Calculated properties

Task: estimate the DFT-r2SCAN result for GdPd2Si [Pnma].
Answer: elastic constant (C44) 38.8 GPa, elastic constant (C55) 62.2 GPa and elastic constant (C66) 45.0 GPa

Q: What does DFT-r2SCAN give for Mg4NiSn [Immm]?
A: The nearest neighbours (Ni–Ni) is 2.23 Å, the nearest neighbours (Mg–Ni) is 2.50 Å and the nearest neighbours (Mg–Sn) is 2.93 Å.

Task: estimate the DFT-r2SCAN result for Sc4NiPt2 [R-3m] (remark: metallic, and in good metals electrons carry most of the heat).
Answer: bulk over shear modulus 2.54, longitudinal sound speed 4.74 km/s, transverse sound speed 2.41 km/s, mean sound speed 2.70 km/s, Debye temperature 301 K and minimum lattice thermal conductivity 0.75 W/(m K)

Q: What does DFT-r2SCAN give for TiTa3Mn2 [P4/mmm]?
A: The energy of formation is -0.05 eV/atom.

Task: estimate the DFT-r2SCAN result for pyrochlore Cd2Ru2O7.
Answer: elastic constant (C11) 287 GPa, elastic constant (C12) 128 GPa and elastic constant (C44) 97.0 GPa

Q: What does DFT-r2SCAN give for CuSeO3 [P-1]?
A: The gap slope with pressure is 29.9 meV/GPa, the computed gap slope with log volume is -0.49 eV, the computed least direct gap slope with log volume is -0.18 eV, the log moment slope with log volume is 0.02 and the hydrostatic bulk modulus is 16.3 GPa.

Q: What does DFT-r2SCAN give for Y2Co2SiC [Immm]?
A: The nearest neighbours (Co–C) is 1.77 Å, the nearest neighbours (Co–Si) is 2.28 Å and the nearest neighbours (Y–C) is 2.51 Å.

Q: What does DFT-HSE06 give for CaPaCl6 [R-3]?
A: The computed least direct gap is 3.35 eV.

Task: estimate the DFT-r2SCAN result for Sr4Pt9Al13 [P-6m2] (remark: metallic, and in good metals electrons carry most of the heat).
Answer: bulk over shear modulus 2.67, longitudinal sound speed 4.50 km/s, transverse sound speed 2.25 km/s, mean sound speed 2.52 km/s, Debye temperature 283 K and minimum lattice thermal conductivity 0.71 W/(m K)

Q: What does DFT-r2SCAN give for Sc3Pd2Au2 [C2/m]?
A: The nearest neighbours (Sc–Pd) is 2.67 Å and the nearest neighbours (Sc–Au) is 2.79 Å.

Q: What does DFT-r2SCAN give for Mg8Ir2Cu [C2/m]?
A: The electrons per atom (filled shells, Ir 5d) is 8.8, the band centre from the Fermi level (filled shells, Ir 5d) is -2.22 eV, the electrons per atom (filled shells, Cu 3d) is 9.9 and the band centre from the Fermi level (filled shells, Cu 3d) is -3.03 eV.

Task: estimate the DFT-r2SCAN result for NiAs-type PtBi [P63/mmc].
Answer: elastic constant (C11) 152 GPa, elastic constant (C12) 105 GPa, elastic constant (C13) 86.8 GPa, elastic constant (C33) 215 GPa and elastic constant (C44) 31.9 GPa